First-principles data

According to optB86b-vdW, a 5-layer stack of MoS2 in AbA BcB CaC BcB AbA stacking (sites labeled bottom to top, uppercase for anions and lowercase for cations) (remark: not checked against measurements) has a VB edge position relative to E_vac on the upper side of -5.414 eV and a CBM energy referenced to the top-surface vacuum level of -4.445 eV.
At the rev-vdW-DF2 with spin-orbit coupling level, a rhombohedral-stacked WS2 bilayer in the AbA BcB configuration (-2% equibiaxial strain, bottom-up stacking notation, uppercase anions) (remark: not checked against measurements) shows an E_VBM(K) − E_vac (top side) of -5.657 eV, a VBM weight on layer 1 from the bottom of 1 %, a VBM weight on layer 2 from the bottom of 99 %, an E_CBM at wave vector 0.53 × ΓK w.r.t. the vacuum above the top surface of -4.334 eV, a fraction of the CBM state localized on layer 1 from the bottom of 59 % and a fraction of the CBM state localized on layer 2 from the bottom of 41 %.
At the DFT (LDA) level, a 5-layer stack of BN in Ab Bc Ab Bc Ca stacking (sites labeled bottom to top, uppercase for anions and lowercase for cations) (remark: not checked against measurements) shows a VB edge position relative to E_vac on the upper side of -5.837 eV and a CBM energy referenced to the top-surface vacuum level of -1.781 eV.
According to DFT (LDA), a parallel bilayer of WSe2 in AbA BcB stacking (under a vertical pressure of 2 GPa, sites lettered from the bottom, anions in capitals) (remark: not checked against measurements) has a VB edge position relative to E_vac on the upper side of -5.094 eV and a CBM energy referenced to the top-surface vacuum level of -3.971 eV.